Calculations on interstitial Li in B-type Sc2O3 [C2/m] (in the growth that favours it most) with r2SCAN with HSE06 band edges (remark: further charges may be stable) yield a midgap formation energy of -0.43 eV. Calculations on a (110)-oriented surface of Ba2TiVO6 [I4/mmm] (TiVO4 termination above Ba2O2, from the bulk band edges) with r2SCAN+U yield an ionization potential of 5.80 eV. With r2SCAN with HSE06 band edges, we obtain for Mg vacancy in Ba4MgSi2N6 [Fddd] (in the growth that favours it most) a formation energy E_f of the defect with charge +3 for a Fermi level at the top of the valence band of 2.10 eV, a formation energy E_f of the defect with charge +1 for a Fermi level at the top of the valence band of 3.67 eV, a formation energy E_f of the defect with charge 0 for a Fermi level at the top of the valence band of 3.73 eV, a formation energy E_f of the defect with charge -1 for a Fermi level at the top of the valence band of 4.50 eV and a formation energy E_f of the defect with charge -2 for a Fermi level at the top of the valence band of 5.69 eV. With PBE0, we obtain for Al on Zr's site in monoclinic ZrO2 [P21/c] (remark: the host may rearrange around Al_Zr(+1)) a (1+/0) level relative to the valence band maximum of 0.92 eV.